DFT results

Ca9In3N2 (space group P-3m1), neutral N vacancy, 28-atom cell / r2SCAN+rVV10 / density of states within about 0.4 eV of the Fermi level 0.780 states/eV per atom
HfNb3WC5 (space group R3m), neutral Hf-on-Nb antisite (site 1 of 3), 40-atom cell / optB88-vdW / density of states within about 0.4 eV of the Fermi level 0.326 states/eV per atom
HfNb2IrO8 (space group Cmmm) / HISS / density of states within about 0.4 eV of the Fermi level 0.131 states/eV per atom
rock-salt HfN (space group Fm-3m) / DFT-r2SCAN / density of states within about 0.4 eV of the Fermi level 0.288 states/eV per atom
HfZrTi3N5 (space group R3m), neutral Hf vacancy, 40-atom cell / DFT-r2SCAN / density of states within about 0.4 eV of the Fermi level 0.353 states/eV per atom
Fe2Si (space group P-3m1), point defect Al_Si, 1 of 12 replaced / BEEF-vdW / density of states within about 0.4 eV of the Fermi level 0.649 states/eV per atom / spin polarisation near the Fermi level 29.06 % / net spin moment of the cell 23.2 μB / largest spin moment on one atom 2.521 μB
gamma-Ti3O5 (space group C2/c), P substituting for O (site 1 of 3), 1 in 20 / HSE12 / density of states within about 0.4 eV of the Fermi level 0.185 states/eV per atom
TiCuAl (space group I4mm) / SG4 / density of states within about 0.4 eV of the Fermi level 0.706 states/eV per atom
Au6CuInSn8 (space group P-3m1), point defect Bi_Sn (site 2 of 4), 1 of 24 replaced / BEEF-vdW (remark: doubtful) / density of states within about 0.4 eV of the Fermi level 0.403 states/eV per atom
MgZr2Pd9 (space group P4/mmm), point defect Zr_Pd^0 (site 3 of 4), 24 atoms per supercell / DFT-HSE06 / density of states within about 0.4 eV of the Fermi level 0.331 states/eV per atom
V7Al (space group Cmmm), point defect Va_V^0 (next to 2 Al and 6 V), 32 atoms per supercell / DFT-PBEsol / density of states within about 0.4 eV of the Fermi level 1.259 states/eV per atom
TiIrGe (space group P-62c) / DFT-r2SCAN / density of states within about 0.4 eV of the Fermi level 0.372 states/eV per atom